Relaxed structures from a DFT study of interstitial H in amorphous In-Hf-Zn oxide (In:Hf:Zn = 3:1:2)

They can include metastable forms and reference structures, such as a clean host or a free molecule. Learned potentials proposed many of the starting structures, and made any amorphous part.

A periodic cell (HHf10In30O85Zn20, charge -1), relaxed in HSE06:
146
Lattice="12.2939 0 0 0 12.2939 0 0 0 12.2939" pbc="T T T"
O 3.851 9.43 0.013
In 11.606 1.661 0.084
O 10.197 3.267 0.1
Zn 3.876 5.783 0.146
Zn 2.332 8.241 0.123
O 3.143 1.448 0.436
In 5.29 2.003 0.391
O 8.256 5.316 0.523
O 11.641 6.642 0.519
Zn 9.058 8.325 0.544
In 3.486 11.488 0.506
O 2.176 4.527 0.691
O 5.172 4.336 0.767
Zn 11.736 10.832 1.037
O 5.471 12.035 1
In 8.538 3.383 1.319
O 7.444 9.044 1.409
Zn 2.233 2.7 1.641
O 10.937 0.296 1.724
In 5.815 7.66 1.653
Zn 8.915 0.096 1.806
O 1.4 7.757 1.783
O 0.166 2.557 1.876
O 3.867 6.873 1.889
O 9.695 7.468 2.23
O 2.711 10.804 2.323
Hf 11.689 7.499 2.385
O 8.28 1.774 2.464
O 5.405 2.124 2.451
In 2.199 5.709 2.478
O 11.773 9.542 2.455
H 4.837 10.016 2.553
Zn 6.025 0.342 2.899
In 5.386 4.156 2.948
O 6.697 6.271 2.933
Zn 11.527 4.037 2.99
In 2.804 8.656 3.036
O 4.882 9.188 3.048
O 3.061 3.891 3.098
O 9.599 4.271 3.061
Zn 8.669 6.049 3.063
Zn 7.981 9.621 3.208
O 7.722 11.558 3.213
O 0.181 5.701 3.294
Hf 11.945 1.164 3.386
O 1.957 1.26 3.555
O 0.294 11.727 4.056
Hf 2.51 11.729 4.111
O 2.417 6.932 4.284
In 8.662 2.544 4.362
O 7.021 3.781 4.363
O 4.658 11.852 4.37
O 10.258 1.038 4.478
O 12.247 2.914 4.513
O 11.815 7.898 4.495
O 1.71 9.712 4.525
Hf 11.735 9.937 4.452
O 9.689 10.002 4.48
In 2.529 2.888 4.802
O 4.933 5.225 4.763
O 6.966 8.847 4.781
In 6.474 6.699 5.048
Zn 5.432 10.103 5.023
Zn 8.843 11.877 4.96
O 8.591 6.726 5.094
Hf 0.647 6.452 5.384
O 4.406 2.268 5.552
O 7.687 1.039 5.717
Zn 3.57 6.225 5.704
O 2.027 4.891 5.998
In 8.7 8.866 6.05
In 5.821 3.752 6.085
In 5.534 0.611 6.203
O 9.474 3.335 6.232
O 3.899 9.388 6.166
O 2.294 11.664 6.165
In 11.52 2.722 6.423
O 11.49 5.486 6.408
In 9.299 5.423 6.468
O 12.096 10.153 6.537
O 1.63 2.301 6.607
Hf 1.975 9.648 6.617
O 5.084 7.007 6.7
O 6.191 10.986 6.745
O 1.395 7.668 6.79
O 9.035 10.933 6.957
O 7.091 5.119 7.144
O 9.918 8.073 7.478
O 10.691 1.147 7.6
In 8.53 1.719 7.583
O 6.345 2.328 7.626
Zn 10.884 11.513 7.567
In 2.351 0.714 7.703
O 4.203 4.276 7.704
In 5.135 8.927 7.734
Hf 2.151 3.943 7.845
O 7.264 8.644 7.764
Zn 11.523 8.921 8.022
O 4.359 0.606 8.076
O 0 3.475 8.23
Hf 7.514 10.748 8.357
O 9.576 5.695 8.517
In 5.424 5.903 8.534
In 11.663 5.547 8.581
O 2.014 9.732 8.662
Zn 7.997 4.598 8.926
O 1.644 5.45 9.018
O 7.956 0.244 9.131
O 0.888 0.355 9.051
Hf 4.938 2.565 9.065
O 2.87 2.548 9.219
O 12.191 7.553 9.239
O 4.251 7.651 9.247
In 8.658 7.668 9.191
O 8.683 2.917 9.285
O 11.437 10.557 9.324
Zn 11.784 1.809 9.351
In 2.071 7.603 9.408
O 5.603 10.232 9.379
O 7.17 6.217 9.755
O 8.623 9.796 9.776
Zn 4.67 11.873 9.779
O 5.453 4.26 10.028
Hf 1.052 10.949 10.215
O 5.25 1.356 10.615
O 11.618 5.138 10.585
O 10.479 0.908 10.677
O 2.916 11.81 10.726
In 8.416 1.55 10.818
In 9.919 11.102 10.778
Zn 2.303 1.494 10.923
Zn 5.044 8.677 10.914
O 0.692 2.581 11.054
O 9.548 7.326 11.127
In 1.194 4.746 11.213
In 11.561 8.048 11.214
O 1.069 9.093 11.151
O 2.426 6.597 11.282
In 6.566 5.128 11.61
In 10.151 5.369 11.95
O 0.359 11.811 11.92
O 7.233 2.736 12.044
O 5.556 6.996 11.971
O 10.51 9.667 12.208
In 6.749 10.643 12.188
O 8.465 12.026 12.158
